Simulation summary

compound & symmetry & theory & remark & result & experimental value \\
\hline
Cl$_5$FO$_2$W$_2$ & C2/m & HSE06 & doubtful: it includes the strain energy of another functional's geometry & mixing enthalpy with respect to Cmcm WOF$_3$ and Cmcm WOCl$_3$ -60.41 meV/atom & - \\
triclinic AgInGeTeS$_{3}$ & P1 & PET-OMat-S (machine-learned potential) & - & volume 28.0 Å3/atom & - \\
scheelite-type O$_4$VY & - & LDA & - & calculated E$_g$ (direct) 2.724 eV & O4VY (I41/amd): band gap 3.8 eV \\
SrAg2Te2 & P-3m1 & AM05 & without LO-TO splitting & ω$_{max}$(Γ) 136 cm⁻¹ & - \\